Simulation summary

At the r2SCAN+D3(BJ)-ATM level, orthorhombic ZnHOF [Pmn2_1] (remark: without LO-TO splitting) shows a top zone-centre optical mode of 3534 cm^-1.
According to DFT-PBEsol, rhombohedral In2Ga3P3Bi2 [R3m] (remark: without LO-TO splitting) has a top zone-centre optical mode of 341 cm^-1.
According to DFT-r2SCAN, orthorhombic Pt2YLa [Amm2] (under biaxial strain of +1.6% in the (001) plane, other dimensions fixed) (remark: without LO-TO splitting) has a top zone-centre optical mode of 144 cm^-1.
At the DFT-HSE06 level, tetragonal ordered In0.5Al0.5P [P-4m2] (at 1.5 GPa) (remark: without LO-TO splitting) shows a top zone-centre optical mode of 443 cm^-1.
According to DFT-HSE06, wurtzite MgTe [P63mc] (+1.5% biaxial strain in the (0001) plane) (remark: without LO-TO splitting) has a top zone-centre optical mode of 256 cm^-1.
According to GFN1-xTB (tight binding), rhombohedral Al2In2PAs3 [R3m] (remark: without LO-TO splitting) has a top zone-centre optical mode of 365 cm^-1.
According to r2SCAN+D3(BJ), BiAsSe3 [R3m] (at 2 GPa) (remark: without LO-TO splitting) has a top zone-centre optical mode of 226 cm^-1.
According to WC, KNa2AuSe2 [Pnnm] (remark: doubtful: it relaxed to a cell whose proportions differ from the given one's by over 8%; without LO-TO splitting) has a top zone-centre optical mode of 237 cm^-1.
At the DFT-r2SCAN level, orthorhombic AlGa3InP5 [Imm2] (remark: without LO-TO splitting) shows a top zone-centre optical mode of 453 cm^-1.
At the DFT-r2SCAN level, rhombohedral SnCaO3 [R-3] ((0001) in-plane biaxial strain of +1%) (remark: without LO-TO splitting) shows a top zone-centre optical mode of 613 cm^-1.
At the SG4 level, In5GaP4Sb2 [C222] (remark: without LO-TO splitting) shows a top zone-centre optical mode of 323 cm^-1.
At the Stillinger-Weber (force field) level, HgZn2Te3 [P3m1] (+2.4% shear strain between [1-100] and [11-20]) (remark: without LO-TO splitting) shows a top zone-centre optical mode of 271 cm^-1.
According to DFT-r2SCAN, rhombohedral ordered InAs0.8Sb0.2 [R3m] (remark: without LO-TO splitting) has a top zone-centre optical mode of 223 cm^-1.
According to SevenNet-l3i5 (machine-learned potential), tetragonal In3Hg2Ag3Te8 [P-4] (remark: without LO-TO splitting) has a top zone-centre optical mode of 157 cm^-1.
According to DFT-PBEsol, Ti2S [P63/mmc] (remark: without LO-TO splitting) has a top zone-centre optical mode of 371 cm^-1.
According to DFT-r2SCAN, monoclinic ordered PbS0.25Te0.75 [C2/m] (+1.5% uniaxial deformation along [010]) (remark: without LO-TO splitting) has a top zone-centre optical mode of 152 cm^-1.